DFT results

GGA-PBEsol run on rocksalt germanium monoselenide, (001)-plane biaxial strain: +1.5% finished: strain-induced change in total energy = 5.385 meV/atom, average of the two in-plane principal stresses (tension taken as positive) = 2.616 GPa